1. yttrium scandium aluminum garnet in Ia3̄d, neutral Sc on the Y site, relative to the pure elements, supercell of 80 atoms: WC (remark: doubtful: it includes the strain energy of another functional's geometry) formation energy 0.96 eV